Q: What does SG4 give for aluminum on the silicon site (Al$_\text{Si}$) (site 4 of 7) in monoclinic C$_3$Si$_7$ in Cm, #8 (on 1 of 21 sublattice sites)?
A: The D(E) averaged from about 0.4 eV below to about 0.4 eV above E$_F$ is 0.151 states/eV per atom.

Q: What does HISS give for a neutral lanthanum vacancy (VLa) (next to 1 S, 2 Se and 3 Te) in monoclinic La4Te2SeS in P2/m, #10 (simulation box of 32 atoms)?
A: The D(E) averaged from about 0.4 eV below to about 0.4 eV above E$_F$ is 0.352 states/eV per atom.

Task: estimate the HSE result for Zr3TiN in R-3m.
Answer: D(E) averaged from about 0.4 eV below to about 0.4 eV above E$_F$ 0.733 states/eV per atom

Q: What does r²SCAN give for orthorhombic Au$_4$Ge$_3$SbSr$_2$ in C222, #21?
A: The D(E) averaged from about 0.4 eV below to about 0.4 eV above E$_F$ is 0.360 states/eV per atom.

Task: estimate the r2SCAN+rVV10 result for a neutral niobium interstitial (Nb$_\text{i}$) in monoclinic NbS$_3$Se$_5$W$_3$ in Pm, #6 (24-atom host supercell) (remark: doubtful: the cells may differ in a second way, such as a distortion that only some of them made, so their differences needn't come from the stated change).
Answer: D(E) averaged from about 0.4 eV below to about 0.4 eV above E$_F$ 0.284 states/eV per atom

Task: estimate the r²SCAN result for vanadium on the titanium site in cubic Ba$_2$FeO$_6$Ti in Fm$\bar{3}$m, #225 (on 1 of 4 sublattice sites).
Answer: D(E) averaged from about 0.4 eV below to about 0.4 eV above E$_F$ 0.158 states/eV per atom, degree of spin polarisation around E$_F$ 81.75 %, M$_{tot}$ per cell 17 μB and largest local spin magnetic moment μ$_{spin}$ 3.713 μB

Task: estimate the HSE result for titanium on the indium site (Ti$_\text{In}$) in B2 InPd (doped with 25% titanium).
Answer: D(E) averaged from about 0.4 eV below to about 0.4 eV above E$_F$ 0.470 states/eV per atom, degree of spin polarisation around E$_F$ 27.37 %, M$_{tot}$ per cell 1.995 μB and largest local spin magnetic moment μ$_{spin}$ 1.496 μB

Q: What does HISS give for a neutral silicon-on-rhodium antisite (Si$_\text{Rh}$) (5-fold site) in hexagonal MgRh$_6$Si$_4$ in P$\bar{6}$m2, #187 (33-atom host supercell)?
A: The D(E) averaged from about 0.4 eV below to about 0.4 eV above E$_F$ is 0.237 states/eV per atom.